When Pt incorporated on the Ge sublattice ($\mathrm{Pt_{Ge}}$) in zinc-blende GeSi (space group #216) (ordered structure, neutral charge state) is calculated with PBEsol (remark: rough, as its electronic state depends on the k-points; rough, as an atom is too loosely held to be harmonic; the force constants are rough), the Pt–Si stretching force constant for the 4 nearest Si neighbors is 8.9 eV/Å².